DFT results

Pd5Au6In in Cmmm, #65 / DFT-r2SCAN / ΔHf: -0.20 eV per atom
Ba10CuZn4W5O30 in P-1, #2 / r2SCAN+U / ΔHf: -2.65 eV per atom